First-principles data

With PBEsol on r²SCAN+rVV10 geometries, we obtain for perovskite SrTiO3 with 2 In for Ti and 1 O vacancy in 8 formula units (lowest arrangement found, stress-free, space group P1, pseudocubic axes a ≤ b ≤ c) (remark: not checked against measurements) a mean Born effective charge of Ti along a of 6.44 e, a mean Born effective charge of Ti along b of 5.91 e, a mean Born effective charge of Ti along c of 5.94 e, a mean Born effective charge of O along a of -2.87 e, a mean Born effective charge of O along b of -2.73 e and a mean Born effective charge of O along c of -2.80 e.
With PBEsol on r²SCAN+rVV10 geometries, we obtain for a CaTiO$_3$-based perovskite alloy with 1 Mg on the Ti sublattice and 2 La on the Ca sublattice per 8 formula units (lowest arrangement found, stress-free, space group P1, pseudocubic axes a ≤ b ≤ c) (remark: not checked against measurements) a mean Born effective charge of Ti along a of 6.43 e, a mean Born effective charge of Ti along b of 6.31 e, a mean Born effective charge of Ti along c of 6.28 e, a mean Born effective charge of Mg along a of 2.56 e, a mean Born effective charge of Mg along b of 2.50 e and a mean Born effective charge of Mg along c of 2.62 e.
With PBEsol on r²SCAN+rVV10 geometries, we obtain for a rutile cell of 8 TiO$_2$ formula units in which 2 Sc and 1 Mo occupy Ti sites (lowest arrangement found, stress-free, space group Imm2, the ideal rutile cell's axes a ≤ b) (remark: not checked against measurements) a mean Born effective charge of Ti along a of 5.45 e, a mean Born effective charge of Ti along b of 5.45 e, a mean Born effective charge of Ti along c of 6.43 e, a mean Born effective charge of Mo along a of 6.03 e, a mean Born effective charge of Mo along b of 6.03 e and a mean Born effective charge of Mo along c of 6.81 e.
Calculations on anatase-type TiO$_2$ with Ti-site co-doping by 1 Bi and 1 Ta per 8 formula units (lowest arrangement found, stress-free, space group P1, the ideal anatase cell's axes a ≤ b) with PBEsol on r²SCAN+rVV10 geometries (remark: not checked against measurements) yield a mean Born effective charge of Ti along a of 6.26 e, a mean Born effective charge of Ti along b of 6.21 e, a mean Born effective charge of Ti along c of 5.31 e, a mean Born effective charge of Bi along a of 4.34 e, a mean Born effective charge of Bi along b of 4.70 e and a mean Born effective charge of Bi along c of 5.01 e.
With PBEsol on r²SCAN+rVV10 geometries, we obtain for a SrTiO$_3$/SrSnO$_3$ superlattice (perovskite structure, (111) orientation) (1 and 1 cation planes in turn, stress-free, space group P21/c, pseudocubic axes a ≤ b ≤ c) (remark: not checked against measurements) a mean Born effective charge of Ti along a of 6.02 e, a mean Born effective charge of Ti along b of 6.01 e, a mean Born effective charge of Ti along c of 6.01 e, a mean Born effective charge of O along a of -2.68 e, a mean Born effective charge of O along b of -2.70 e and a mean Born effective charge of O along c of -2.70 e.
Calculations on rutile TiO$_2$ with 2 Ti replaced by Sc and 1 oxygen vacancy in a supercell of 8 formula units (lowest arrangement found, (101) film clamped to the lattice of IrO2, space group P1, the ideal rutile cell's axes) with PBEsol on r²SCAN+rVV10 geometries (remark: not checked against measurements) yield a mean Born effective charge of Ti along a of 5.58 e, a mean Born effective charge of Ti along b of 5.35 e, a mean Born effective charge of Ti along c of 6.18 e, a mean Born effective charge of Sc along a of 4.36 e, a mean Born effective charge of Sc along b of 4.17 e and a mean Born effective charge of Sc along c of 4.91 e.
With PBEsol on r²SCAN+rVV10 geometries, we obtain for a (001) superlattice of rutile TiO2 and SiO2 (2 and 1 cation planes in turn, stress-free, space group P21/c, the ideal rutile cell's axes a ≤ b) (remark: not checked against measurements) a mean Born effective charge of Ti along a of 5.76 e, a mean Born effective charge of Ti along b of 5.78 e, a mean Born effective charge of Ti along c of 6.93 e, a mean Born effective charge of Si along a of 4.59 e, a mean Born effective charge of Si along b of 4.59 e and a mean Born effective charge of Si along c of 4.92 e.
With PBEsol on r²SCAN+rVV10 geometries, we obtain for rutile-type TiO$_2$ with 1 Ge substituted for Ti per 8 formula units ((110) film clamped to the lattice of RuO2, space group Cm, the ideal rutile cell's axes a ≤ b) (remark: not checked against measurements; for one orientation of the dopants) a mean Born effective charge of Ti along a of 6.16 e, a mean Born effective charge of Ti along b of 6.16 e, a mean Born effective charge of Ti along c of 7.06 e, a mean Born effective charge of Ge along a of 5.01 e, a mean Born effective charge of Ge along b of 5.01 e and a mean Born effective charge of Ge along c of 5.41 e.
Calculations on a rutile cell of 16 TiO$_2$ formula units in which 1 Al and 1 Ta occupy Ti sites (lowest arrangement found, stress-free, space group Fmmm, the ideal rutile cell's axes a ≤ b) with PBEsol on r²SCAN+rVV10 geometries (remark: not checked against measurements) yield a mean Born effective charge of Ti along a of 6.15 e, a mean Born effective charge of Ti along b of 6.15 e, a mean Born effective charge of Ti along c of 7.44 e, a mean Born effective charge of Ta along a of 6.87 e, a mean Born effective charge of Ta along b of 6.87 e and a mean Born effective charge of Ta along c of 8.93 e.
Calculations on rutile-type TiO$_2$ with 1 Zr substituted for Ti per 8 formula units ((001) film at 0% biaxial strain, space group C2/m, the ideal rutile cell's axes a ≤ b) with PBEsol on r²SCAN+rVV10 geometries (remark: not checked against measurements) yield a mean Born effective charge of Ti along a of 5.99 e, a mean Born effective charge of Ti along b of 5.99 e, a mean Born effective charge of Ti along c of 7.37 e, a mean Born effective charge of Zr along a of 6.01 e, a mean Born effective charge of Zr along b of 6.01 e and a mean Born effective charge of Zr along c of 7.17 e.
With PBEsol on r²SCAN+rVV10 geometries, we obtain for a rutile cell of 8 TiO$_2$ formula units in which 1 In and 1 Sb occupy Ti sites (lowest arrangement found, stress-free, space group Cm, the ideal rutile cell's axes a ≤ b) (remark: not checked against measurements) a mean Born effective charge of Ti along a of 5.72 e, a mean Born effective charge of Ti along b of 5.72 e, a mean Born effective charge of Ti along c of 7.11 e, a mean Born effective charge of Sb along a of 5.89 e, a mean Born effective charge of Sb along b of 5.89 e and a mean Born effective charge of Sb along c of 5.28 e.
With PBEsol on r²SCAN+rVV10 geometries, we obtain for Be-doped rutile TiO$_2$ with 1 Be replacing Ti and 2 interstitial H per 16 formula units (lowest arrangement found, stress-free, space group P1, the ideal rutile cell's axes a ≤ b) (remark: not checked against measurements; the rutile cell is partly reconstructed; the rutile cell can't hold a distortion that may lower it) a mean Born effective charge of Ti along a of 5.82 e, a mean Born effective charge of Ti along b of 5.98 e, a mean Born effective charge of Ti along c of 7.11 e, a mean Born effective charge of Be along a of 2.44 e, a mean Born effective charge of Be along b of 1.82 e and a mean Born effective charge of Be along c of 2.21 e.
Calculations on rutile-type TiO$_2$ with 1 Zr substituted for Ti per 8 formula units ((110) film clamped to the lattice of IrO2, space group P1, the ideal rutile cell's axes a ≤ b) with PBEsol on r²SCAN+rVV10 geometries (remark: not checked against measurements; for one orientation of the dopants) yield a mean Born effective charge of Ti along a of 6.34 e, a mean Born effective charge of Ti along b of 6.35 e, a mean Born effective charge of Ti along c of 6.82 e, a mean Born effective charge of Zr along a of 6.13 e, a mean Born effective charge of Zr along b of 6.14 e and a mean Born effective charge of Zr along c of 6.84 e.
With PBEsol on r²SCAN+rVV10 geometries, we obtain for rutile TiO$_2$ with 2 Ti replaced by Pb and 2 oxygen vacancies in a supercell of 8 formula units (lowest arrangement found, stress-free, space group Cm, the ideal rutile cell's axes a ≤ b) (remark: not checked against measurements; the rutile cell is probably only metastable; the rutile cell is partly reconstructed) a mean Born effective charge of Ti along a of 5.85 e, a mean Born effective charge of Ti along b of 5.85 e, a mean Born effective charge of Ti along c of 5.49 e, a mean Born effective charge of Pb along a of 3.47 e, a mean Born effective charge of Pb along b of 3.47 e and a mean Born effective charge of Pb along c of 3.31 e.
With PBEsol on r²SCAN+rVV10 geometries, we obtain for Ba-alloyed SrTiO$_3$ perovskite with 1 Ba on the Sr sublattice per 4 formula units ((001) film at 0% biaxial strain, space group Pm, pseudocubic axes a ≤ b) (remark: not checked against measurements; for one orientation of the dopants) a mean Born effective charge of Ti along a of 6.93 e, a mean Born effective charge of Ti along b of 6.93 e, a mean Born effective charge of Ti along c of 7.01 e, a mean Born effective charge of O along a of -3.18 e, a mean Born effective charge of O along b of -3.18 e and a mean Born effective charge of O along c of -3.21 e.